First-principles data

- La2CuIrO6 (space group C2/m, #12): r²SCAN shifted to the HSE06 gap refractive index at 589 nm (at 49° from a) 2.38, refractive index at 589 nm (at 16° from c) 3.26, refractive index at 589 nm (along b) 3.71
- AgIn5Se8 (space group P-42m, #111): r²SCAN+rVV10 shifted to the HSE06 gap refractive index at 589 nm (across c) 2.85, refractive index at 589 nm (along c) 2.98
- LaTiSiO5 (space group C2/c, #15): r²SCAN+U shifted to the HSE06 gap refractive index at 589 nm (nearly perpendicular to the bc plane) 1.91, refractive index at 589 nm (along b) 1.96, refractive index at 589 nm (at 10° from c) 1.99
- Na2TlTiCl6 (space group P1, #1): r²SCAN+U+rVV10 shifted to the HSE06 gap refractive index at 589 nm (at 65° from a) 1.84, refractive index at 589 nm (at 19° from c) 1.85, refractive index at 589 nm (at 22° from b) 1.86
- PdC4N2H6Br2 (space group P21/c, #14): r²SCAN+rVV10 shifted to the HSE06 gap refractive index at 589 nm (at 24° from a) 1.77, refractive index at 589 nm (along b) 1.88, refractive index at 589 nm (at 24° from c) 1.94
- Cs3Zn(NO3)I4 (space group Pnma, #62): r²SCAN+rVV10 shifted to the HSE06 gap refractive index at 589 nm (along a) 1.84, refractive index at 589 nm (along b) 1.86, refractive index at 589 nm (along c) 1.81
- C5H6CdCl3N3O2 (space group C2/c, #15): r²SCAN+rVV10 shifted to the HSE06 gap refractive index at 589 nm (at 34° from c) 1.61, refractive index at 589 nm (along b) 1.97, refractive index at 589 nm (at 28° from a) 2.07
- C9H12Cl2CuN4 (space group P-1, #2): r²SCAN+rVV10 shifted to the HSE06 gap refractive index at 589 nm (at 33° from a) 1.57, refractive index at 589 nm (nearly perpendicular to the ab plane) 1.85, refractive index at 589 nm (at 45° from b) 1.92
- Ba2PdPH (space group P21/m): r²SCAN+rVV10 shifted to the HSE06 gap refractive index at 589 nm (along b) 3.54, refractive index at 589 nm (nearly perpendicular to the ab plane) 3.29, refractive index at 589 nm (at 5° from a) 3.63
- In2Mo2O7(SeO3)2·H2O (space group C2/c, #15): r²SCAN shifted to the HSE06 gap refractive index at 589 nm (along a) 1.94, refractive index at 589 nm (along b) 2.05, refractive index at 589 nm (perpendicular to the ab plane) 2.06
- Ba2PaOsO8 (space group P-1, #2): r²SCAN shifted to the HSE06 gap refractive index at 589 nm (at 35° from b) 2.04, refractive index at 589 nm (at 54° from a) 2.29, refractive index at 589 nm (along c) 5.38
- Ba4AsS2Br (space group P2/m, #10): r²SCAN+rVV10 shifted to the HSE06 gap refractive index at 589 nm (at 46° from c) 2.39, refractive index at 589 nm (along b) 2.43, refractive index at 589 nm (at 27° from a) 2.61
- ZnPuO4 (space group Pnc2, #30): r²SCAN shifted to the HSE06 gap refractive index at 589 nm (along a) 2.44, refractive index at 589 nm (along b) 2.51, refractive index at 589 nm (along c) 2.54
- copper difluoride (space group Pbcn, #60): r²SCAN shifted to the HSE06 gap refractive index at 589 nm (along a) 1.66, refractive index at 589 nm (along b) 1.70, refractive index at 589 nm (along c) 1.57
- GaCrSe3 (space group Pnma): r²SCAN shifted to the HSE06 gap refractive index at 589 nm (along a) 3.25, refractive index at 589 nm (along b) 3.40, refractive index at 589 nm (along c) 3.21
- TlBi3O4Br2 (space group Amm2, #38): r²SCAN shifted to the HSE06 gap refractive index at 589 nm (along a) 2.51, refractive index at 589 nm (along b) 2.51, refractive index at 589 nm (along c) 2.36